{"formula": "ZrNi₄Ag", "sg": "#216", "case": "neutral zirconium monovacancy (V_Zr), 24-atom supercell, referenced to the pure elements", "xc": "HSE", "remark": "doubtful: it includes the strain energy of another functional's geometry", "ΔE_f [eV]": 3.89}